First-principles data

r2SCAN meta-GGA gives Mn_Al at the Σ5 (310)[001] STGB of CsCl-type RhAl (solute at its minimum-energy site, area per solute 0.84 nm²) a nearest Rh neighbour distance from the Mn solute of 2.74 Å, a nearest Al neighbour distance from the Mn solute of 2.97 Å, a m_Hirshfeld of the Mn solute of 4.11 Bohr magnetons and a Voronoi cell volume of the Mn solute of 16.1 Å^3.